First-principles data

We ran r²SCAN+rVV10 with HSE06 band edges on BiOBr on WSi2N4 (remark: this method failed a lab check: barrier for holes) and found that its hole barrier from the lower sheet into the upper is 2.28 eV.

We ran HSE06 with r²SCAN's spin-orbit shift on a vertical MoSeTe/PtSe2 heterostructure of monolayers and found that its computed lower sheet's gap is 1.74 eV and its computed upper sheet's gap is 1.59 eV.

When a scheelite-type SrZnF4(001)/cubic MgS(100) heterostructure is calculated with r²SCAN+rVV10 with HSE06 band edges, the valence offset (film less substrate) is -2.90 eV and the conduction offset (film less substrate) is 0.921 eV.

We ran r²SCAN+rVV10 on TaN(10-10) [P-6m2]/trigonal Te(10-10), coincidence cell 2 and found that its shortest distance across is 2.59 Å and its interface dipole is 0.617 eV.

When PtSi on Si(111) is calculated with r²SCAN with HSE06 band edges (remark: this method failed a lab check: a barrier's change on adding atoms), the electron barrier is 0.648 eV and the hole barrier is 0.471 eV. In experiments on PtSi on Si, the Schottky barrier for electrons is 0.85 eV (single crystal, n-type, 4e14 cm-3 doping) and the Schottky barrier for holes is 0.2 eV (300 K, p-type, back-sputtered surface, current-voltage).

We ran r²SCAN with HSE06 band edges on IrSi deposited on Ge(100) and found that its electron barrier is 0.592 eV and its hole barrier is 0.0610 eV.

We ran r²SCAN+rVV10 with HSE06 band edges on P3221 SiO2(10-10) on F-43m AlP(110) and found that its valence offset (film less substrate) is -2.73 eV and its conduction offset (film less substrate) is 2.87 eV.

When P63/mmc Re(0001) on R-3m Ba3As2O8(0001), fit 2 is calculated with r²SCAN+rVV10 with HSE06 band edges (remark: this method failed a lab check: a barrier's change between two metals on one substrate), the electron barrier is 2.06 eV and the hole barrier is 4.21 eV.

We ran r²SCAN+rVV10 on cubic BP(110)/orthorhombic GdScO3(100) and found that its work of separation is 1.75 J/m², its shortest distance across is 1.46 Å and its interface dipole is 2.10 eV.

When orthorhombic AlTaO4(010)/hexagonal BeO(11-20) is calculated with r²SCAN+rVV10, the work of separation is 2.16 J/m², the shortest distance across is 1.66 Å and the interface dipole is -0.535 eV.

When the interface of GaSb with In0.875Al0.125As0.4375Sb0.5625 (substrate: GaSb(001)) is calculated with HSE06+SOC, the electron barrier from the first layer into the second is -0.435 eV, the hole barrier from the first layer into the second is 0.102 eV, the computed first layer's gap is 0.589 eV and the computed second layer's gap is 0.256 eV.

We ran r²SCAN+rVV10 with HSE06 band edges on cubic LaPd3(100)/rhombohedral AlF3(11-20) (remark: this method failed a lab check: a barrier's change between two metals on one substrate) and found that its electron barrier is 2.79 eV and its hole barrier is 7.96 eV.